Calculated properties

compound	system	functional	remark	result
Cl substituting for Co at the coincidence interface of Si-terminated CoSi2(111) with bcc Ta(110)	A = 1.22 nm² per solute, coincidence lattice of 5:8 surface meshes, azimuthal rotation 24.7°, Ta strained by 0.5% and -1.5%	DFT-PBEsol	the same calculation in r2SCAN missed its lab check; an idealized interface, with no sites tried inside the Ta; the conductor would break within itself first	Rice-Wang change in the work of separation per solute atom (negative if embrittling) (solute on the Ta fracture surface) -3.96 eV
Pb impurity at the Σ7 (321)[-111] symmetric tilt grain boundary of face-centered cubic Al	solute concentration at the boundary of 1 atom/1.19 nm²	RPBE	only its sign in r2SCAN was checked against measurements	Rice-Wang change in the work of separation per solute atom (negative if embrittling) (solute left where the cleavage finds it) -0.70 eV
boron impurity at the (10-13)[1-210] symmetric tilt boundary in hexagonal close-packed ruthenium	solute concentration at the boundary of 1 atom/0.67 nm²	DFT (r2SCAN)	only its sign was checked against measurements; the host has moments that may be an artifact	Rice-Wang change in the work of separation per solute atom (negative if embrittling) (solute at its most stable site on either fracture surface) 0.11 eV; change in the work of separation per area (solute at its most stable site on either fracture surface) 0.03 J/m²
Ti segregated at the Σ9 (114)[1-10] symmetric tilt grain boundary in fcc Cu	solute concentration at the boundary of 1 atom/1.08 nm²	DFT (r2SCAN)	only its sign was checked against measurements	Rice-Wang change in the work of separation per solute atom (negative if embrittling) (solute at its most stable site on either fracture surface) 0.25 eV; change in the work of separation per area (solute at its most stable site on either fracture surface) 0.04 J/m²
Tl impurity at the Σ7 (321)[-111] symmetric tilt grain boundary of face-centered cubic Au	solute concentration at the boundary of 1 atom/0.95 nm²	DFT (r2SCAN)	only its sign was checked against measurements	Rice-Wang change in the work of separation per solute atom (negative if embrittling) (solute left where the cleavage finds it) -0.80 eV; change in the work of separation per area (solute left where the cleavage finds it) -0.13 J/m²
zirconium at the commensurate interface between Cu(111) and the Ta-terminated (0001) surface of trigonal Ta2N	one solute per 0.72 nm² of interface, lattice-matched at 13:9 surface cells with a 13.9° twist, mismatch strain of -1.2% and -1.2% taken up by Ta2N	DFT (r2SCAN)	this method missed its lab check; an idealized interface, with no sites tried inside the Ta2N; the conductor would break within itself first	Rice-Wang change in the work of separation per solute atom (negative if embrittling) (solute on the Ta2N fracture surface) -0.19 eV; change in the work of separation per area (solute on the Ta2N fracture surface) -0.04 J/m²
Si at the Mo(110)/TaN(0001) coincidence interface with Ta-terminated WC-type TaN	one solute per 1.05 nm² of interface, lattice-matched at 15:14 surface cells with a 0.4° twist, mismatch strain of 1.4% and -0.7% taken up by TaN	RPBE	the same calculation in r2SCAN missed its lab check; an idealized interface, with no sites tried inside the TaN	Rice-Wang change in the work of separation per solute atom (negative if embrittling) (solute on the TaN fracture surface) 0.01 eV
C_Si at the Σ3 (111)[1-10] STGB in fluorite-structured NiSi2	solute concentration at the boundary of 1 atom/0.88 nm²	DFT (r2SCAN)	not checked against measurements	Rice-Wang change in the work of separation per solute atom (negative if embrittling) (solute at its most stable site on either fracture surface) -0.71 eV; change in the work of separation per area (solute at its most stable site on either fracture surface) -0.13 J/m²; free-surface segregation energy from a substitutional site in bulk NiSi2 (negative if bound) (solute at its most stable site on either fracture surface) -0.76 eV
O in an interstitial site at the commensurate WSi2(110)/TiN(111) interface, WSi2 in its tetragonal form and TiN with N termination	one solute per 0.71 nm² of interface, lattice-matched at 4:9 surface cells with a 0.2° twist, mismatch strain of 1.2% and 0.4% taken up by TiN	DFT-PBEsol	the same calculation in r2SCAN missed its lab check; an idealized interface, with no sites tried inside the TiN	Rice-Wang change in the work of separation per solute atom (negative if embrittling) (solute on the TiN fracture surface) 2.67 eV
Cl segregated at the Σ5 (310)[001] symmetric tilt grain boundary in bcc Mo	solute concentration at the boundary of 1 atom/0.78 nm²	DFT (r2SCAN)	only its sign was checked against measurements	Rice-Wang change in the work of separation per solute atom (negative if embrittling) (solute at its most stable site on either fracture surface) -4.77 eV; change in the work of separation per area (solute at its most stable site on either fracture surface) -0.97 J/m²
interstitial F at the metastable form of the coincidence interface of tetragonal MoSi2(110) with O-terminated α-quartz SiO2(0001)	one solute per 1.59 nm² of interface, lattice-matched at 9:7 surface cells with a 19° twist, mismatch strain of 4.4% and 4% taken up by SiO2	RPBE	the same calculation in r2SCAN missed its lab check; an idealized interface, with no sites tried inside the SiO2; the partner has distorted; the clean interface may be only metastable; the conductor would break within itself first; the fracture surfaces are metastable; the bare oxygen-rich face may have a lower form	Rice-Wang change in the work of separation per solute atom (negative if embrittling) (solute on the MoSi2 fracture surface) -0.12 eV
Sn-for-Co substitution at the Σ11 (113)[1-10] symmetric tilt grain boundary in cubic fluorite-type CoSi2	solute concentration at the boundary of 1 atom/0.94 nm²	DFT (r2SCAN)	not checked against measurements; the host has moments that may be an artifact; the fracture surfaces are metastable	Rice-Wang change in the work of separation per solute atom (negative if embrittling) (solute at its most stable site on either fracture surface) -3.45 eV; change in the work of separation per area (solute at its most stable site on either fracture surface) -0.59 J/m²; free-surface segregation energy from a substitutional site in bulk CoSi2 (negative if bound) (solute at its most stable site on either fracture surface) -4.41 eV
hydrogen at the coincidence-lattice interface of ruthenium (0001) with the titanium-terminated (111) face of TiN	one solute per 1.01 nm² of interface, lattice-matched at 16:13 surface cells with a 13.9° twist, mismatch strain of 0.3% and 0.3% taken up by TiN	DFT-PBEsol	the same calculation in r2SCAN missed its lab check; an idealized interface, with no sites tried inside the TiN; the conductor would break within itself first	Rice-Wang change in the work of separation per solute atom (negative if embrittling) (solute on the Ru fracture surface) -0.42 eV
Ag substituting for Al at the Σ3 (112)[1-10] symmetric tilt grain boundary in CsCl-type RuAl	one solute atom per 0.87 nm²	DFT-PBEsol	not checked against measurements; a lower, rearranged form isn't counted	Rice-Wang change in the work of separation per solute atom (negative if embrittling) (solute left where the cleavage finds it) -0.77 eV
W segregant at the Σ11 (113)[1-10] STGB in fcc Ir	solute concentration at the boundary of 1 atom/0.86 nm²	DFT (r2SCAN)	only its sign was checked against measurements	Rice-Wang change in the work of separation per solute atom (negative if embrittling) (solute at its most stable site on either fracture surface) 0.04 eV; change in the work of separation per area (solute at its most stable site on either fracture surface) 0.01 J/m²
Th at the coincidence interface of Ir(111) with two sheets of graphene	one solute atom per 0.83 nm², matched at 13:16 surface cells, rotated by 13.9°, graphene strained by -0.5% and -0.5%	RPBE+D4	the same calculation in r2SCAN missed its lab check; an idealized interface, with no sites tried inside the graphene	Rice-Wang change in the work of separation per solute atom (negative if embrittling) (solute on the Ir fracture surface) -0.01 eV
Sb substituting for Si at the coincidence interface of tetragonal WSi2(110) with Si-terminated 3C-SiC(111)	one solute per 0.71 nm² of interface, lattice-matched at 4:9 surface cells with a 0.2° twist, mismatch strain of -1.7% and -2.5% taken up by SiC	DFT (r2SCAN)	this method missed its lab check; an idealized interface, with no sites tried inside the SiC	Rice-Wang change in the work of separation per solute atom (negative if embrittling) (solute on the WSi2 fracture surface) -1.40 eV; change in the work of separation per area (solute on the WSi2 fracture surface) -0.32 J/m²
Mn at the coincidence interface between Ru(0001) and β-Si3N4(0001)	one solute per 1.58 nm² of interface, lattice-matched at 25:3 surface cells with a 30° twist, mismatch strain of 2.6% and 2.6% taken up by Si3N4	DFT (r2SCAN)	this method missed its lab check; an idealized interface, with no sites tried inside the Si3N4; includes a transfer of charge that parted faces wouldn't have	Rice-Wang change in the work of separation per solute atom (negative if embrittling) (solute on the Si3N4 fracture surface) -0.20 eV; change in the work of separation per area (solute on the Si3N4 fracture surface) -0.02 J/m²
Al-site Cl at the commensurate Al3Sc(111)/TaN(0001) heterointerface, with TaN in the WC structure type and N-terminated	one solute per 0.87 nm² of interface, lattice-matched at 1:4 surface cells with a 0° twist, mismatch strain of -1.6% and -1.6% taken up by TaN	DFT (r2SCAN)	this method missed its lab check; an idealized interface, with no sites tried inside the TaN; the fracture surfaces are metastable; the conductor would break within itself first	Rice-Wang change in the work of separation per solute atom (negative if embrittling) (solute on the TaN fracture surface) -2.76 eV; change in the work of separation per area (solute on the TaN fracture surface) -0.51 J/m²
Ag at the coincidence interface of Cu(111) with two sheets of graphene	one solute atom in 0.66 nm², cells matched 12:13 at the surfaces, in-plane twist 16.1°, graphene strains -1.5% and -1.5%	RPBE+D4	the same calculation in r2SCAN missed its lab check; an idealized interface, with no sites tried inside the graphene	Rice-Wang change in the work of separation per solute atom (negative if embrittling) (solute on the Cu fracture surface) 0.03 eV
F interstitial at the coincidence-site-lattice interface between B20 CoSi(001) and N-terminated TiN(111)	one solute per 1.15 nm² of interface, lattice-matched at 6:15 surface cells with a 0° twist, mismatch strain of 1.5% and -2.4% taken up by TiN	RPBE	the same calculation in r2SCAN missed its lab check; an idealized interface, with no sites tried inside the TiN; the host has moments that may be an artifact; the interface was relaxed in a higher electronic state	Rice-Wang change in the work of separation per solute atom (negative if embrittling) (solute on the CoSi fracture surface) -3.00 eV
W substituting for Si at the coincidence interface of Si-terminated CoSi2(111) with β-Si3N4(0001)	one solute atom per 0.49 nm², matched at 4:1 surface cells, rotated by 0°, Si3N4 strained by -1.2% and -1.2%	RPBE	the same calculation in r2SCAN missed its lab check; an idealized interface, with no sites tried inside the Si3N4; the fracture surfaces are metastable	Rice-Wang change in the work of separation per solute atom (negative if embrittling) (solute on the CoSi2 fracture surface) -0.28 eV
interstitial N at the (111) twin boundary in NiSi with the MnP structure	solute concentration at the boundary of 1 atom/1.14 nm²	RPBE	not checked against measurements; the cut leaves faces that lie above the crystal's plain ones	Rice-Wang change in the work of separation per solute atom (negative if embrittling) (solute left where the cleavage finds it) -0.24 eV
C substituting for Si at the coincidence interface of C54 TiSi2(001) with Si-terminated 3C-SiC(111)	one solute atom in 0.59 nm², cells matched 3:7 at the surfaces, in-plane twist 10.7°, SiC strains 1.6% and 1%, abc setting ordered shortest to longest	DFT-PBEsol	the same calculation in r2SCAN missed its lab check; an idealized interface, with no sites tried inside the SiC; includes a transfer of charge that parted faces wouldn't have	Rice-Wang change in the work of separation per solute atom (negative if embrittling) (solute on the SiC fracture surface) 0.83 eV